DFT results

| Compound | Symmetry | Theory | Lowest ω$_{opt}$(Γ) (< 0 if imaginary) [cm^-1] |
|---|---|---|---|
| In$_{5}$N$_{2}$P$_{2}$Sb | I-4m2 | PBEsol | 31.53 |